First-principles data

Zn₁₂La [I4/mmm]; r2SCAN meta-GGA; ΔH_f -0.2 eV per atom
Zn₃Mg₂ [Fdd2]; r2SCAN meta-GGA; ΔH_f -0.1 eV per atom